## tetragonal CsCoC<sub>4</sub>O<sub>4</sub> (#82), Vac<sub>Co</sub><sup>0</sup>, relative to the pure elements, supercell of 40 atoms
MS1 results
remark: doubtful: it includes the strain energy of another functional's geometry
formation enthalpy: 4.65 eV

## CdSb6S8I4 (P-1), neutral S interstitial, 38-atom cell, from the pure elements
SevenNet-0 (machine-learned potential) results
formation enthalpy: 0.52 eV